Zn2SnO4 (P4122) with W on 12.5% of the Sn sites (1.5×10²¹ cm⁻³), periodic array of neutral dopants, at the undoped r2SCAN lattice, no spin-orbit coupling by TASK on r2SCAN geometries (remark: not checked against measurements) → calculated mean energy of the majority-spin W d level in the gap above the valence band edge 2.81 eV, calculated bottom edge of the W d level (majority spin) in the gap relative to the VBM 2.68 eV, calculated top of the majority-spin W d level in the gap above the valence band edge 2.94 eV, fractional occupation of the majority-spin W d level within the gap 100 %, localisation on the W atom of the majority-spin in-gap W d band 73 %